Calculated properties

Calculations on gaseous PhPO3H2 (name: phenylphosphonic acid) with G0W0@ωB97X-D3(BJ)//ωB97X-D3(BJ) (remark: not checked against measurements) yield an electron binding energy of occupied level 24, numbered downward from the highest with degenerate levels taken together of 33.6 eV.